* titanium (Ti) in R-3m, rhombohedral, uniaxially strained by +1.6% along [1-100], zero transverse strain: PET-OMAD-S (machine-learned potential) strain energy 2.010 meV per atom, uniaxial stress (+ tensile, − compressive) 2.362 GPa
* MoCo7 in P-6m2, hexagonal: TM N(E) within ~0.2 eV of EF 0.837 states/eV per atom, electron spin polarization in an energy window around EF -41.76 %, largest atomic spin magnetic moment 1.714 μ_B
* Mg2CdCl6 in C2/m, monoclinic: HSE06+D3 volumetric mass density 2.894 g/cm3, average nearest-neighbor distance 2.515 Å, cell parameter a 16.03 Å, unit cell dimension b 3.702 Å, c 7.401 Å, β angle of the conventional unit cell 102.4 °
* CdAuSb in P63mc, hexagonal: HSE03 N(E) within ~0.2 eV of EF 0.305 states/eV per atom
* Co2BiSbO8 in Immm, orthorhombic: mBEEF (remark: doubtful: it includes the strain energy of another functional's geometry) ΔEf -1.2 eV per atom
* In2Ge2O5 in P-3m1: GW (G0W0 from r2SCAN) theoretical band-gap energy 0.7 eV
* Zr5Cu3 in P4/mmm, +1.5% biaxial strain in the (001) plane, other dimensions held: EAM (force field) strain energy 5.726 meV per atom, mean in-plane normal stress in the tension-positive convention 3.168 GPa
* GaAlO3 in Cmcm, orthorhombic: SevenNet-0 (machine-learned potential) ΔEf -2.2 eV per atom